Calculated properties

compound; symmetry; functional; result
SrAg3F6; P21/c; r2SCAN; calculated electronic band gap 0.3 eV
Cu2CdIn2Se5; Cm; r2SCAN; "e-ph coupling parameter for 0.05 doped holes per atom using the r²SCAN functional 0.133; logarithmic average phonon frequency ω_log at 0.05 holes per atom in r2SCAN 8.7 meV; superconducting Tc from an anisotropic r2SCAN calculation at a hole concentration of 0.05 per atom 0.0 K; r2SCAN Tc for p-type doping of 0.05 holes per atom 0.0 K"
YAlGeO5; Pbam; r2SCAN; largest principal value of the r2SCAN BTE lattice thermal conductivity tensor at 300 K 12.22 W/m·K
scandium orthoaluminate (21-30) surface; P63cm; r2SCAN; surface energy σ 1.4 J/m^2
Ni3SeO6; R3; r2SCAN+U; magnetization M 0.0 Bohr magnetons per atom
BaBe13; Fm-3c; r2SCAN; "ρ_calc 2.81 g/cm^3; decomposition energy ΔEd (compound minus competing phases) 36 meV per atom; atomisation energy per atom 3.64 eV/atom; density of states at the Fermi level 0.11 per eV per atom"
Mg2SnGeN4; I-42m; r2SCAN; volume 13 A^3/atom
antiperovskite Y3AlC; -; r2SCAN; K0 84 GPa